Calculations on a substitutional Si impurity at the Au site (Si_Au) in delta-AuSn (1 in 16) with HSE06 hybrid DFT yield a density of states within about 0.4 eV of the Fermi energy of 0.315 states/eV per atom.